Simulation summary

| formula | system | theory | remark | result |
|---|---|---|---|---|
| amorphous ternary oxide containing gallium and zinc in a mole ratio of 1 to 1 | Ga atom (bonded to 4 O; 2.50 Å from the defect) at interstitial H (charge -1; as a hydroxyl; nearest metals Zn at 2.4 Å, Ga at 2.5 Å, Ga at 2.6 Å, Zn at 2.6 Å and Ga at 2.9 Å) | LAK on r²SCAN geometries | such values missed their lab check; a learned potential made the glass; metals trap two of the electrons; the sign means little, as η is near 1 | C_Q (e²qQ/h) of ⁷¹Ga 18.3 MHz |
| Hf2Si2O5N2 (amorphous) | reaction Hf-N + H2 → Hf-H + H-N of one molecule with one Hf-N bond, for one representative 2.46 Å Hf–N bond, attacked Hf coordinated by 5 O and 3 N, leaving N by 1 Si and 3 Hf, at 94°, 94° and 127° to the breaking bond | rev-vdW-DF2 on r²SCAN+rVV10 geometries | barely checked against measurements; a learned potential made the glass; probably about 0.2 eV too low, to judge by coupled cluster on molecules; the search is unsure in glasses with a metal; a higher saddle may lie on the way | transition-state energy relative to the gas-phase molecule and pristine glass 2.10 eV; ΔE‡ relative to the molecule's lowest minimum beside the bond 1.05 eV |
| transition state for the gas-phase ligand-exchange reaction TaI5 + BCl3 → TaClI4 + BCl2I | step 2 of 2 on the singlet surface | ωB97X-D3(BJ) | - | r(B–I) for the bond made in the reaction 2.20 Å; B-I MBO (bond formed on reaction) 0.99 |
| O interstitial near the SiO2/4H-SiC(11-20) interface | within amorphous SiO2, 0.0 Å off interface 1, attached to 3 Si in charge state q = +2, to 2 Si in charge state q = -2 | r²SCAN | one site in one model; a metastable level in HSE06; the defect moves or rebonds away from this site; the same calculation in HSE06 missed its lab check | (-1/-2) charge transition level above the VBM of 4H-SiC 1.56 eV |
| thermal ALD of Ti5Si3 on Si/Ti-terminated Ti5Si3(0001) from TiI4, then SiH4 | doses: 10 Pa for 2 s then 100 Pa for 10 s, with 5 s purges | a mean-field microkinetic model on RPBE//rev-vdW-DF2 (worse than guessing on published processes) | this model missed its lab check; a dose's limit may be the assumed depth at some temperatures; near this end, growth may be false, as it's under a layer whose volatility is assumed | onset temperature of the ALD window in a scan from 50 to 400 °C 175 °C |
| the gas-phase protolysis SiF3CH3 + HF → SiF4 + CH4 | - | r²SCAN-D4//ωB97X-D3(BJ) | the same calculation in ωB97M-V missed its lab check on activation energies | Δ‡H at 298 K (singlet PES, referenced to separated reactants) 122.9 kJ mol⁻¹ |
| single V atom adsorbed on TiN(111) with a complete O overlayer at the bulk-continuation N sites | - | r²SCAN+rVV10 | functionals disagree on its spin; an idealized termination | nearest-neighbor O distance at the lowest-energy site 1.96 Å; height h at the preferred adsorption site, above the top atom of the clean surface 1.17 Å; Bader charge in the most favourable adsorption site 1.44 e; magnitude of the adatom's Hirshfeld magnetic moment (spin only) at the lowest-energy site 2.56 Bohr magnetons |
| third transition state in the aqueous oxidation of the Si-Si bond of Si(OH)3-Si(SiH3)(GeH3)2 (a cluster model of SiGe) by peracetic acid | 3 further explicit waters, etchant at 1 mol/L, multistep oxidation; at this point: Si-O forms, Si-Si breaks, O-O breaks and H transfer | B3LYP-D4/C-PCM | - | distance between the central Si and the leaving Si 2.426 Å; magnitude of the imaginary vibrational frequency 424 cm⁻¹ |
| gaseous SF4Cl | name: chlorotetrafluorosulfur | G0W0@ωB97X-D3(BJ)//ωB97X-D3(BJ) | not checked against measurements | binding energy of occupied level 7, counted from the highest, with levels of like energy grouped 16.1 eV; binding energy of occupied level 8, counted from the highest, with levels of like energy grouped 16.5 eV; binding energy of occupied level 9, counted from the highest, with levels of like energy grouped 17.0 eV; binding energy of occupied level 10, counted from the highest, with levels of like energy grouped 18.1 eV; binding energy of occupied level 11, counted from the highest, with levels of like energy grouped 18.6 eV; binding energy of occupied level 12, counted from the highest, with levels of like energy grouped 20.5 eV |
| a 2-atom Au cluster on bare CoSi2(111), ending in a Si-Co-Si trilayer | lowest form found, unreacted with the surface | r²SCAN+rVV10 | this method missed its lab check | −E_form per atom of the adsorbed cluster, relative to isolated adatoms (positive = stable) -0.34 eV; adatom detachment energy (one atom, final state an isolated adatom) -0.67 eV; E/atom above the bulk metal 0.00 eV; energy released per atom on forming the adsorbed cluster from free gas-phase atoms (positive if exothermic) 3.82 eV |
| atomic C adsorbed on Co/Si-terminated CoSi(100) precovered with 3.4 CO per nm² | slab cell with a surface area of 1.17 nm² | rev-vdW-DF2 | this method missed its lab check on clean surfaces; the surface itself rearranges | ΔEf [CH4(g)/H2(g) reference] 2.51 eV; weakening of adsorption relative to the clean surface (positive if weaker) -0.04 eV |
| InSb | manganese-on-indium substitution | r²SCAN+rVV10 with HSE06 band edges | a further charge may be stable; this method missed its lab check | maximum stable charge state, q_max 0.00 e; q_min (lowest stable charge state) -1 e |